Computed values

With HISS, we obtain for the (10$\bar{1}$0) face of MgPdF$_{6}$ (space group R$\bar{3}$) (4.3 Å slab) (remark: doubtful: it includes the strain energy of another functional's geometry) a γ$_{surf}$ of 0.86 J/m2.

With DFT-PBEsol, we obtain for the (110) surface of Y2CuGa (space group Fm-3m) (7.4 Å film) a γ$_{surf}$ of 1.17 J/m2.

With DFT-HSE06, we obtain for the (11$\bar{2}$0) face of HfTi$_{2}$C$_{2}$N (space group P3m1) (4.7 Å slab) (remark: doubtful: it includes the strain energy of another functional's geometry) a γ$_{surf}$ of 3.82 J/m2.

Calculations on the (110) surface of MnPd2Sn (space group Fm-3m) (6.7 Å film) with DFT-PBEsol yield a γ$_{surf}$ of 1.25 J/m2.